r²SCAN gives Na$_{2}$TeSOF$_{4}$ in Cm, #8 an average first-shell bond length around the Na site of 2.851 Å.